Calculated properties

At the B3LYP level, C40 tungsten disilicide (+2.25% biaxial strain in the (10-10) plane, other dimensions held) shows a calculated band gap of 0.9 eV. Experiment gives WSi2 (hexagonal, P6222) a band gap of 0.4 eV (film, from temperature dependence of resistivity, resistivity versus temperature).